{"compound": "CaScHfIr₂", "space_group": "I4̄m2, no. 119", "system": "193Ir Mössbauer spectroscopy", "method": "r2SCAN", "δ_IS (Ir, rel. to Ir metal) [mm/s]": 2.70}